First-principles data

crystal  symmetry  case  functional  remark  result
LuAgTe2  P-421m  (100) surface, 13.7 Å film  WC  -  ionization potential 5.34 eV
low-cristobalite beryllium difluoride  -  (001) face, 8.3 Å film  HSE12  -  computed energy band gap 9.65 eV
ordered In0.25Ga0.75N  P3m1  Cd substituting for Ga (Cd_Ga) (site 3 of 6), 1 in 18  r2SCAN+D3(BJ)  doubtful: it includes the strain energy of another functional's geometry  substitutional energy 3.58 eV
L12 NbRu3  Pm-3m  W substituting for Nb (W_Nb), 1 in 8  r2SCAN+rVV10  -  DOS within ~0.4 eV of E_F 1.007 states/eV per atom
ordered Sn1.25Ge0.25Si1.5N4  P1  -  DFT (r2SCAN)  doubtful  harmonic mean of the directional hole effective masses 1.450 m₀
Bi1 Ge1 Pd1  C2/m  -  hybrid DFT (HSE06)  -  DOS within ~0.2 eV of E_F 0.303 states/eV per atom
Fe1 S1 Se1  P21/c  (010) face, 5.5 Å film  hybrid DFT (HSE06)  -  nearest-neighbor distance averaged over all atoms 2.242 Å; slab thickness d between the centres of the outermost atoms 4.309 Å; minimum nearest-neighbour distance 2.213 Å
KDP-type H6AsNO4  -  W substituting for As (W_As), 1 in 4  DFT (LDA)  doubtful: a missing or small moment may come from starting with too little spin, or none  total magnetic moment per cell 0.002 Bohr magnetons
NiCu3  Pmmn  (001) surface, 17.2 Å film  hybrid DFT (HSE06)  doubtful: it includes the strain energy of another functional's geometry  surface energy 1.44 J/m^2
MgMnVP2O8F2  P-1  -  hybrid DFT (HSE06)  doubtful  computed max. energy gap near E_F 1.643 eV
Rh1 Sb2 Sr6  P-62m  (10-10) face, 15.0 Å film  DFT (PBEsol)  -  surface energy 0.46 J/m^2
Nb1 Si2 Ta2  P4/mbm  -  MS-B86bl  -  DOS within ~0.4 eV of E_F 0.539 states/eV per atom; excess enthalpy over a mechanical mixture of P4/mbm Nb3Si2 and P4/mbm Ta3Si2 16.61 meV/atom
Ir3S2Te4  C2/m  -  SevenNet-l3i5 (machine-learned potential)  -  G_Hill 23.01 GPa; VRH-averaged elastic modulus E 61.59 GPa; highest Gamma-point phonon wavenumber of the calculated cell 335.8 cm-1; ν_H 0.338; longitudinal acoustic velocity (polycrystalline average) 3.150 km s⁻¹; aggregate shear-wave velocity V_S 1.557 km s⁻¹
strontium monofluorophosphate (SrPO3F)  P21/c  (001) face, 3.4 Å film  r2SCAN+D3(BJ)-ATM  -  conduction band minimum below the vacuum level 1.38 eV
Mg3 Y1 Zn3  P63/m  -  DFT (r2SCAN)  -  a 8.427 Å; unit cell dimension c 4.550 Å
As1 Co1 V1  -  film with its surfaces parallel to the (110) planes, about 8 Å thick (on the ordered crystal's own axes)  DFT (r2SCAN)  doubtful  conduction band minimum below the vacuum level 4.49 eV
KAs4O6Br  P6/mmm  neutral Br interstitial, 36-atom cell  DFT (r2SCAN)  -  total magnetic moment per cell 1 Bohr magnetons; highest spin moment of any atom 0.392 Bohr magnetons
As1 Ga3 In3 N5  Cm  -  PET-OMat-S (machine-learned potential)  -  bulk modulus B_0 102 GPa
Lu1 O2 Sc1  R-3m  (11-20) face, 5.2 Å film  DFT (r2SCAN)  -  surface energy 1.32 J/m^2
Br10 Co1 Y6  P-1  (010) face, 8.0 Å film  hybrid DFT (HSE06)  -  highest spin moment of any atom 1.096 Bohr magnetons
C1 N2 Zr8  C2/m  (001) face, 14.6 Å film  DFT (PBEsol)  -  DOS within ~0.2 eV of E_F 0.938 states/eV per atom
Ni4 O5 Zn1  Immm  (001) face, 21.9 Å film  vdW-DF  not the ground state; doubtful: it includes the strain energy of another functional's geometry  surface energy 1.27 J/m^2
Ga1 In1 N3 Sc1  C2  neutral Ga on the In site (Ga_In) (site 1 of 2), 48-atom cell  hybrid DFT (HSE06)  -  computed max. energy gap near E_F 3.095 eV; computed highest occupied to lowest unoccupied eigenvalue gap 3.095 eV
Al1 As1 B2 P2  I-4m2  (100) face, 6.9 Å film  DFT (r2SCAN)  -  WF 4.93 eV